DFT results

DFT (r2SCAN) gives CaAgF3 [R3c, no. 161] a ΔEf of -2.9 eV per atom.
hybrid DFT (HSE06) predicts that MgZnSi2P4 [I-4] has a ΔEf of -0.4 eV per atom.
rev-vdW-DF2 predicts that Cd2ZnTe3 [Cc, no. 9] has a ΔEf of -0.4 eV per atom.
DFT (r2SCAN) gives Fe5Sn7 [I4mm] a ΔEf of 0.2 eV per atom.
DFT (PBEsol) predicts that Nb2Cu [Fmmm, no. 69] has a ΔEf of 0.0 eV per atom.
DFT (r2SCAN) gives Sc5As2S [Pnma, no. 62] a ΔEf of -1.4 eV per atom.
HSE06+D3 gives ThHOCl [R-3m, no. 166] a ΔEf of -2.5 eV per atom.
DFT (r2SCAN) gives Cu2MnTe2 [R-3m, no. 166] a ΔEf of -0.2 eV per atom.
DFT (r2SCAN) predicts that Sn2(PO4)Cl [Ama2] has a ΔEf of -1.8 eV per atom.
r²SCAN+rVV10 gives PrLuSe3 [Cmcm, no. 63] a ΔEf of -2.2 eV per atom.
DFT (r2SCAN) gives Hf6Zr3N [Cmc2_1, no. 36] a ΔEf of -0.4 eV per atom.
DFT (r2SCAN) gives Sr3CoSn5 [Cmcm] (no spin) a ΔEf of -0.4 eV per atom.
DFT (r2SCAN) gives MgGeAs2 (magnesium germanium arsenide) [I-42d, no. 122] a ΔEf of -0.4 eV per atom.
DFT (r2SCAN) predicts that Hf3Pd4Ge2As2 [Immm, no. 71] has a ΔEf of -0.7 eV per atom.
DFT (r2SCAN) gives SrPd3Al2 [P6/mmm, no. 191] a ΔEf of -0.9 eV per atom.
DFT (r2SCAN) gives La2NH [R-3m, no. 166] a ΔEf of -1.0 eV per atom.